substitutional hydrogen on an oxygen site (H_O) in amorphous InGaZnO4 (charge +1, with H bonded to Ga at 1.63 Å, Zn at 1.84 Å, and 2.60 Å from the nearest O) was studied in DFT-r2SCAN (remark: a learned potential made the glass; this method's wavenumbers just missed their lab check), where its wavenumber of the stiffest harmonic H mode equals 1618 cm-1 and its QB(H) equals -0.47 e.